DFT results

R-3m Cs2O(0001) on P43212 ZnP2(001) was studied in r²SCAN+rVV10 with HSE06 band edges, where its valence band lineup (Cs₂O measured from ZnP₂) equals 1.26 eV and its conduction band lineup (Cs₂O measured from ZnP₂) equals 1.41 eV.
Within r²SCAN+rVV10 with HSE06 band edges, strontium fluoride (111) [Fm-3m] covered by hafnium oxide (100) [P4₂/nmc], fit 2 is found to have a valence band lineup (HfO₂ measured from SrF₂) of 2.78 eV and a conduction band lineup (HfO₂ measured from SrF₂) of 0.0135 eV.
Within r²SCAN+rVV10 with HSE06 band edges, I-42d CuAlTe2(110) on Fm-3m Na2Te(110), fit 2 is found to have a valence band lineup (CuAlTe₂ measured from Na₂Te) of 0.857 eV and a conduction band lineup (CuAlTe₂ measured from Na₂Te) of 0.248 eV.
Within r²SCAN+rVV10 with HSE06 band edges, hafnium diselenide (0001) [P-3m1] covered by aluminum arsenide (110) [F-43m] is found to have a valence band lineup (AlAs measured from HfSe₂) of 0.0875 eV and a conduction band lineup (AlAs measured from HfSe₂) of 1.07 eV.
cadmium selenide (10-10) [P6₃mc] covered by manganese telluride (11-20) [P6₃/mmc] was studied in r²SCAN+rVV10 with HSE06 band edges, where its valence band lineup (MnTe measured from CdSe) equals 1.24 eV and its conduction band lineup (MnTe measured from CdSe) equals 0.847 eV.
Within r²SCAN+rVV10 with HSE06 band edges, Fdd2 Au2O3(110) on F-43m GaAs(110) is found to have a valence band lineup (Au₂O₃ measured from GaAs) of -0.720 eV and a conduction band lineup (Au₂O₃ measured from GaAs) of 0.475 eV.
Ca₃BiN(110) [Pm-3m] covered by copper aluminum ditelluride (110) [I-42d] was studied in r²SCAN+rVV10 with HSE06 band edges, where its valence band lineup (CuAlTe₂ measured from Ca₃BiN) equals -1.37 eV and its conduction band lineup (CuAlTe₂ measured from Ca₃BiN) equals 0.0280 eV.
P-3m1 ZrSe2(0001) on Pnnm RuSb2(010) was studied in r²SCAN+rVV10 with HSE06 band edges, where its valence band lineup (ZrSe₂ measured from RuSb₂) equals -0.0812 eV and its conduction band lineup (ZrSe₂ measured from RuSb₂) equals 0.243 eV.
strontium fluoride (111) [Fm-3m] covered by BaMg₂Sb₂(0001) [P-3m1], fit 3 was studied in r²SCAN+rVV10 with HSE06 band edges, where its valence band lineup (BaMg₂Sb₂ measured from SrF₂) equals 6.59 eV and its conduction band lineup (BaMg₂Sb₂ measured from SrF₂) equals -1.31 eV.
lanthanum fluorosulfide (001) [P4/nmm] covered by lanthanum oxysulfide (01-11) [P-3m1] was studied in r²SCAN+rVV10 with HSE06 band edges, where its valence band lineup (La₂O₂S measured from LaSF) equals -0.361 eV and its conduction band lineup (La₂O₂S measured from LaSF) equals 1.37 eV.
Within r²SCAN+rVV10 with HSE06 band edges, strontium titanate (110) [Pm-3m] covered by Bi₂Al₄O₉(010) [Pbam] is found to have a valence band lineup (Bi₂Al₄O₉ measured from SrTiO₃) of -0.284 eV and a conduction band lineup (Bi₂Al₄O₉ measured from SrTiO₃) of 0.240 eV.
beryllium oxide (11-20) [P6₃mc] covered by cadmium selenide (110) [F-43m] was studied in r²SCAN+rVV10 with HSE06 band edges, where its valence band lineup (CdSe measured from BeO) equals 2.43 eV and its conduction band lineup (CdSe measured from BeO) equals -5.77 eV.
Within r²SCAN+rVV10 with HSE06 band edges, SrIn₂P₂(0001) [P6₃/mmc] covered by indium monoselenide (0001) [P6₃/mmc], fit 2 is found to have a valence band lineup (InSe measured from SrIn₂P₂) of -0.588 eV and a conduction band lineup (InSe measured from SrIn₂P₂) of -0.468 eV.
aluminum nitride (11-20) [P6₃mc] covered by zinc germanium nitride (010) [Pna2₁] was studied in r²SCAN+rVV10 with HSE06 band edges, where its valence band lineup (ZnGeN₂ measured from AlN) equals 0.796 eV and its conduction band lineup (ZnGeN₂ measured from AlN) equals -1.58 eV.
Within r²SCAN+rVV10 with HSE06 band edges, tantalum(V) nitride (001) [Cmcm] covered by dicalcium germanide (011) [Pnma] is found to have a valence band lineup (Ca₂Ge measured from Ta₃N₅) of 2.35 eV and a conduction band lineup (Ca₂Ge measured from Ta₃N₅) of 0.805 eV.
Within r²SCAN+rVV10 with HSE06 band edges, P63/mmc YSF(10-10) on Pm-3m BaSnO3(100) is found to have a valence band lineup (YSF measured from BaSnO₃) of -0.159 eV and a conduction band lineup (YSF measured from BaSnO₃) of 0.790 eV.
P-3m1 MgO2H2(0001) on P63/mmc MoTe2(0001) was studied in r²SCAN+rVV10 with HSE06 band edges, where its valence band lineup (MgO₂H₂ measured from MoTe₂) equals -0.538 eV and its conduction band lineup (MgO₂H₂ measured from MoTe₂) equals 4.80 eV.
Within r²SCAN+rVV10 with HSE06 band edges, magnesium pyrovanadate (010) [P-1] covered by CaMg₂As₂(10-11) [P-3m1] is found to have a valence band lineup (CaMg₂As₂ measured from Mg₂V₂O₇) of 3.81 eV and a conduction band lineup (CaMg₂As₂ measured from Mg₂V₂O₇) of 1.43 eV.
bismuth oxytelluride (103) [I4/mmm] covered by potassium niobate (010) [Amm2] was studied in r²SCAN+rVV10 with HSE06 band edges, where its valence band lineup (KNbO₃ measured from Bi₂O₂Te) equals -2.63 eV and its conduction band lineup (KNbO₃ measured from Bi₂O₂Te) equals 0.456 eV.
Within r²SCAN+rVV10 with HSE06 band edges, lead selenide (110) [Fm-3m] covered by silver indium selenide (110) [I-42d] is found to have a valence band lineup (AgInSe₂ measured from PbSe) of -0.651 eV and a conduction band lineup (AgInSe₂ measured from PbSe) of -0.0796 eV.
Fm-3m K2O(111) on F-43m BeTe(110) was studied in r²SCAN+rVV10 with HSE06 band edges, where its valence band lineup (K₂O measured from BeTe) equals 1.21 eV and its conduction band lineup (K₂O measured from BeTe) equals 2.05 eV.
F-43m BeS(110) on F-43m InP(110) was studied in r²SCAN+rVV10 with HSE06 band edges, where its valence band lineup (BeS measured from InP) equals -1.06 eV and its conduction band lineup (BeS measured from InP) equals 1.64 eV.
Within r²SCAN+rVV10 with HSE06 band edges, barium carbonate (101) [Pnma] covered by gallium phosphide (100) [F-43m] is found to have a valence band lineup (GaP measured from BaCO₃) of 3.39 eV and a conduction band lineup (GaP measured from BaCO₃) of -0.666 eV.
Within r²SCAN+rVV10 with HSE06 band edges, titanium dioxide (100) [P4₂/mnm] covered by potassium azide (100) [I4/mcm], fit 2 is found to have a valence band lineup (KN₃ measured from TiO₂) of 1.33 eV and a conduction band lineup (KN₃ measured from TiO₂) of 3.47 eV.
tin dioxide (110) [P4₂/mnm] covered by sodium hydride (100) [Fm-3m], fit 2 was studied in r²SCAN+rVV10 with HSE06 band edges, where its valence band lineup (NaH measured from SnO₂) equals 2.18 eV and its conduction band lineup (NaH measured from SnO₂) equals 4.22 eV.
cuprous ferrite (01-12) [R-3m] covered by manganese(II) oxide (100) [Fm-3m] was studied in r²SCAN+rVV10 with HSE06 band edges, where its valence band lineup (MnO measured from CuFeO₂) equals -0.545 eV and its conduction band lineup (MnO measured from CuFeO₂) equals 0.749 eV.
R-3m KTbS2(0001) on P63/mmc MoTe2(0001) was studied in r²SCAN+rVV10 with HSE06 band edges (remark: 4f levels left out), where its valence band lineup (KTbS₂ measured from MoTe₂) equals 0.728 eV and its conduction band lineup (KTbS₂ measured from MoTe₂) equals 2.66 eV.
sodium nitrate (10-11) [R-3c] covered by Ge₂ON₂(110) [Cmc2₁] was studied in r²SCAN+rVV10 with HSE06 band edges, where its valence band lineup (Ge₂ON₂ measured from NaNO₃) equals 1.04 eV and its conduction band lineup (Ge₂ON₂ measured from NaNO₃) equals 0.368 eV.
Within r²SCAN+rVV10 with HSE06 band edges, thorium disulfide (100) [Pnma] covered by strontium sulfide (100) [Fm-3m] is found to have a valence band lineup (SrS measured from ThS₂) of 1.14 eV and a conduction band lineup (SrS measured from ThS₂) of 2.91 eV.
titanium dioxide (101) [P4₂/mnm] covered by scandium borate (10-11) [R-3c], fit 2 was studied in r²SCAN+rVV10 with HSE06 band edges, where its valence band lineup (ScBO₃ measured from TiO₂) equals -0.279 eV and its conduction band lineup (ScBO₃ measured from TiO₂) equals 2.66 eV.
Within r²SCAN+rVV10 with HSE06 band edges, YNiBi(100) [F-43m] covered by Ca₄P₂O(001) [I4/mmm] is found to have a valence band lineup (Ca₄P₂O measured from YNiBi) of -2.03 eV and a conduction band lineup (Ca₄P₂O measured from YNiBi) of -0.217 eV.
indium nitride (0001)A [P6₃mc] covered by KLaO₂(0001) [R-3m] was studied in r²SCAN+rVV10 with HSE06 band edges, where its valence band lineup (KLaO₂ measured from InN) equals 0.739 eV and its conduction band lineup (KLaO₂ measured from InN) equals 5.18 eV.